| Compound | Space group | Case | Method | Atomic volume [Å3/atom] |
|---|---|---|---|---|
| Pb3ZrTi2O9 | Cmm2, no. 35 | pressurized to 7.5 GPa | r²SCAN+rVV10 | 13 |